Computed values

Q: What does DFT-r2SCAN give for a Si dangling bond (backed by two N and one O) with As in place of the Si near the interface of SiO2 on Si3N4 (0.7 Å into the a-Si$_{3}$N$_{4}$ from interface 2) (remark: one site in one model; shallow levels aren't counted)?
A: The stable charge state at the VBM of amorphous Si$_{3}$N$_{4}$ is 0.00 e and the stable defect charge for the Fermi level at the bottom of the conduction band of amorphous Si$_{3}$N$_{4}$ is -2 e.